- O vacancy in low-density a-InGaZnO₄ (density 5.53 g/cm³), 168-atom supercell, sample 4: r2SCAN + transition-state theory (remark: a learned potential made the glass; not checked against measurements; corrected for the glass's own relaxation) log₁₀(D / cm² s⁻¹) in charge state +2 at 100 °C -18.1, log₁₀(D / cm² s⁻¹) in charge state +2 at 200 °C -14.4, log₁₀(D / cm² s⁻¹) in charge state +2 at 300 °C -12.0, log₁₀(D / cm² s⁻¹) in charge state +2 at 400 °C -10.3
- a-SiC:H with 42 at.% H (modeled as Si₄₀C₄₄H₆₀), reaction Si-Si + HF → Si-F + H-Si of one molecule with one Si-Si bond, one typical scissile bond of 2.4 Å, first coordination shell of the attacked Si: 1 H, 1 C, 2 Si, of the leaving Si: 3 C, 1 Si at 89°, 111° and 119° from the bond: PBE0-D3(BJ) on r2SCAN+rVV10 geometries (remark: the same calculation in r2SCAN+rVV10 missed its lab check on reaction energies; the glass is a bond-switching model) ΔEr with respect to the isolated gas molecule and the empty glass host (exothermic if < 0) -0.25 eV
- otherwise H-covered Ge(001)-2×1, with its top layer of Si, band of the Si-H stretch of SiH bonded to two Ge (one mode per cell) at the reacting site after the step Cl* + H* → HCl(g) (with both atoms from the first of two neighbouring top atoms that aren't dimerised (SiH-Cl and SiH-H); each site atom also has an outer H), 2.6 nm² surface cell: r2SCAN+rVV10 (remark: the product may have lower forms) average length of the stretching bonds 1.492 Å, longitudinal interatomic force constant (Cartesian IFC) of the bond 16.4 eV/Å²
- clean TiN (100) facet, reaction Si2Cl6 → SiCl3* + SiCl3*, at a gas pressure of 10 Pa, in a 1.16 nm² simulation cell: transition-state theory on r2SCAN+rVV10 (remark: this method missed its lab check on sticking probabilities; with estimated vibrations) lg(k_rev/s⁻¹), T = 250 °C 6.0
- second transition state in the aqueous cleavage of the Si-O bond of Si(OH)-O at a corner of the cage Si4O6, whose other corners bear H (a cluster model of SiO2) by water, 3 further explicit waters, in pure water, associative path; at this point: H transfer: ωB97M-V/SMD//B3LYP-D4 Wiberg index of the scissile Si–O bond to the leaving group 0.54, intrinsic atomic orbital partial charge on the central silicon atom 1.86 e, net atomic charge of the leaving O from IAO population analysis -1.03 e
- dissociative electron attachment to gas-phase ReO₂Cl yielding ReO₂⁻ + Cl: ωB97M-V//ωB97X-D3(BJ) (remark: not checked against measurements) thermochemical reaction threshold ΔE(0 K) 2.17 eV
- amorphous indium gallium zinc oxide with an atomic ratio of In:Ga:Zn = 3:2:1, Ga atom (bonded to 4 O; 3.84 Å from the defect) at an O vacancy (charge 0; the missing O was bonded to 2 In, 1 Ga and 1 Zn; nearest metals Zn at 1.7 Å, Ga at 1.7 Å, In at 2.6 Å, In at 3.0 Å and In at 3.7 Å): HSE06 on r2SCAN geometries (remark: such values missed their lab check; a learned potential made the glass) ⁷¹Ga quadrupolar coupling constant C_Q -15.2 MHz
- CsCl-type NiAl Σ3 (112)[1-10] symmetric tilt boundary with Ti replacing Ni, 1.24 at/nm² of solute: r2SCAN (remark: not checked against measurements) lowest segregation energy relative to the same kind of site in bulk NiAl (negative if bound) -0.67 eV